Task: estimate the optB86b-vdW result for Mg₄PtCuGe₂ (magnesium platinum copper germanide) (#187) (remark: doubtful: it includes the strain energy of another functional's geometry).
Answer: formation energy from the elements -0.30 eV atom⁻¹

Task: estimate the DFT (PBEsol) result for YCuSnSeS2 (Cc).
Answer: average distance between each S atom and its closest neighbour 2.311 Å and average distance between each Se atom and its closest neighbour 2.453 Å

Q: What does SG4 give for intermetallic YPd₇ (#225)?
A: The cell volume per atom is 15.5 Å³ per atom.

Q: What does DFT (r2SCAN) give for CsRbLiRhBr₆ (#156) (under biaxial strain of -1.5% in the (11-20) plane)?
A: The strain-induced change in total energy is 1.314 meV/atom and the average of the two in-plane principal stresses (tension taken as positive) is -0.466 GPa.

Q: What does DFT (r2SCAN) give for CsVBr6 (C2/m) (remark: without LO-TO splitting)?
A: The maximum zone-center phonon frequency (no LO-TO splitting) is 228 cm⁻¹.

Task: estimate the DD-RSH-CAM result for InSeF (#12).
Answer: calculated band gap 2.55 eV

Q: What does DFT (PBEsol) give for intermetallic CaZr₂Ag₂ (#139)?
A: The cell volume per atom is 23.2 Å³ per atom.

Q: What does PET-MAD-S 1.6 (machine-learned potential) give for WTiZrSnS8 (P-1)?
A: The θD from elastic constants is 286.1 K.

Q: What does AM05 give for CsSnAlF₆ (cesium tin aluminum fluoride) (#1) (remark: doubtful)?
A: The mh* (harmonic average over directions) is 2.121 mₑ.

Q: What does DFT (PBEsol) give for In₄NP₂As (#25)?
A: The cell volume per atom is 23.1 Å³ per atom.

Task: estimate the HISS result for In4Sn3Pb (C222).
Answer: calculated band gap 0.00 eV

Task: estimate the PET-MAD-S 1.6 (machine-learned potential) result for BeZn₂S₃ (beryllium zinc sulfide) (#44).
Answer: cell volume per atom 17.7 Å³ per atom

Task: estimate the DFT (PBEsol) result for SrCa₄S₅ (strontium calcium sulfide) (#12).
Answer: calculated band gap 2.18 eV

Task: estimate the PET-OMAD-S (machine-learned potential) result for Zn₆S₃SeTe₂ (#156) (remark: without LO-TO splitting).
Answer: maximum zone-center phonon frequency (no LO-TO splitting) 328 cm⁻¹

Task: estimate the DFT (PBEsol) result for weberite-type La₃TaO₇ (#63) (under uniaxial strain of +1% in the [100] direction, other dimensions fixed) (remark: without LO-TO splitting).
Answer: maximum zone-center phonon frequency (no LO-TO splitting) 839 cm⁻¹

Task: estimate the DFT (r2SCAN) result for intermetallic TaVWRu (#99).
Answer: lattice parameter a 3.112 Å, c-axis lattice parameter 6.251 Å, ρ 14.18 g/cm³, average nearest-neighbor distance ⟨dNN⟩ 2.667 Å, minimum distance from W to its nearest neighbors 2.634 Å and maximum distance from W to its first-shell neighbors 3.252 Å

Q: What does PET-MAD-S 1.6 (machine-learned potential) give for Ta3Mo3Pt2 (R32)?
A: The formation energy from the elements is -0.31 eV atom⁻¹.

Task: estimate the DFT (r2SCAN) result for Sr₂YScPt₄Zn₂ (#21).
Answer: frequency of the lowest Γ-point optical mode (negative values denote imaginary frequencies) 48.43 cm⁻¹

Q: What does DFT (PBEsol) give for La₂W₄SiGe₃C₂ (#107) (-0.8% strain applied along the [110] axis) (remark: without LO-TO splitting)?
A: The maximum zone-center phonon frequency (no LO-TO splitting) is 772 cm⁻¹.

Task: estimate the PET-OMat-S (machine-learned potential) result for Sr4GeTeI2 (P2/m).
Answer: cell volume per atom 39.6 Å³ per atom

Task: estimate the DFT (r2SCAN) result for Ga₃AlBAs₅ (#44).
Answer: formation energy from the elements -0.30 eV atom⁻¹

Task: estimate the SevenNet-0 (machine-learned potential) result for In₃Al₂GaSb₆ (indium aluminum gallium antimonide) (#157) (under biaxial strain of +1.5% in the (0001) plane) (remark: without LO-TO splitting).
Answer: maximum zone-center phonon frequency (no LO-TO splitting) 266 cm⁻¹

Task: estimate the hybrid DFT (HSE06) result for BaAgGa3 (I4mm) (+1.6% biaxial strain in the (001) plane).
Answer: frequency of the lowest Γ-point optical mode (negative values denote imaginary frequencies) 63.58 cm⁻¹

Task: estimate the DFT (r2SCAN) result for CsScSTe (#160).
Answer: formation energy from the elements -1.70 eV atom⁻¹

Task: estimate the SG4 result for intermetallic TaRuCo (#194) (P = 3 GPa).
Answer: density of states within about 0.2 eV of the Fermi energy 0.647 states/eV per atom

Q: What does hybrid DFT (HSE06) give for Cs₂PbCl₂At₂ (#139) (P = 1.5 GPa)?
A: The calculated smallest valence-to-conduction band gap at the same k-point is 2.904 eV.

Q: What does DFT (PBEsol) give for Ac₄N₂O₂BrCl (#21)?
A: The formation energy from the elements is -2.33 eV atom⁻¹.

Q: What does DFT (PBEsol) give for Mo₄ZnSiC₂ (#187) (remark: doubtful: the average over energy may be far from the value at the Fermi level itself, and can even change the other way)?
A: The density of states within about 0.2 eV of the Fermi energy is 0.467 states/eV per atom.

Q: What does AK13 give for SnSi₄O₉ (#5) (lattice fixed to that of SnGe₄O₉)?
A: The average high-frequency dielectric constant is 2.961 and the direction-averaged n(0) is 1.721.

Q: What does PET-MAD-S 1.6 (machine-learned potential) give for Sc₅Ga₃N₈ (scandium gallium nitride) (#99)?
A: The formation energy from the elements is -1.43 eV atom⁻¹.

Q: What does MACE-MPA-0 (machine-learned potential) give for intermetallic Nb₃Co (#225) (remark: without LO-TO splitting)?
A: The maximum zone-center phonon frequency (no LO-TO splitting) is 215 cm⁻¹.

Q: What does DFT (r2SCAN) give for YAgSe2 (P3m1)?
A: The average high-frequency dielectric constant is 6.982 and the direction-averaged n(0) is 2.642.